First-principles data

At the HSE06-D3(BJ)//r²SCAN+rVV10 level, the etch step (*O)2SnF2 + HF(g) + H2O(g) → (*O)SnF3···*OH + H2O(g) (HF adding across the Sn-O back bond, with H2O as the proton's relay; once the site has reacted with 1 HF; Sn in place of the reacting Si atom; the site also has a dative bond to *OH) on hydroxylated α-cristobalite SiO2(101) (4.9 OH/nm², single silanols) (1.63 nm² surface cell) (remark: not checked against measurements; a lower adsorbed state, with the proton already passed, may exist) shows a co-adsorption energy of both molecules before reaction (negative if bound) of -1.32 eV.